Crystal & Symmetry & Case & Method & Result \\
\hline
Zn4InAlO7 & P63/mmc & -2.4% uniaxial strain along [1-100] & DFT (r2SCAN) & mean electron effective mass 0.27 m_e \\
cubic SrNbS$_{3}$ & Pm$\bar{3}$m, No. 221 & - & LDA (VWN) & density of states within about 0.2 eV of the Fermi level 0.290 states/eV per atom \\
cubic MgZrCoIn & F$\bar{4}$3m, No. 216 & - & DFT (PBEsol) & hole mass (harmonic mean over directions) 1.101 m_e; shear modulus (Hill average) 50.34 GPa; Young's modulus (Hill average) 131.8 GPa; elastic constant C11 156.2 GPa; elastic constant C12 94.80 GPa \\
monoclinic BaVAs$_{2}$O$_{8}$ & C2/m, No. 12 & +1% biaxial strain in the (001) plane & hybrid DFT (HSE06) & largest spin moment on one atom 0.985 μB \\
orthorhombic Cd$_{4}$ZnS$_{4}$Te & Imm2, No. 44 & - & DFT (PBEsol) & lowest optical phonon at the zone centre (negative if imaginary) 27.67 cm⁻¹ \\
rhombohedral SrPtI$_{6}$ & R$\bar{3}$m, No. 166 & - & HSE06+D3 & calculated band gap 1.09 eV \\
BrCl2Li2Rb & Immm & uniaxially strained by +1.6% along [010] & DFT (LDA) & energy relative to the unstrained cell 0.528 meV/atom; uniaxial stress, positive in tension 0.502 GPa \\
orthorhombic Sc$_{2}$Te$_{3}$ & Fddd, No. 70 & at 2 GPa & hybrid DFT (HSE06) & longest distance from Sc to its first shell of neighbours 2.908 Å; change in volume -4.744 % \\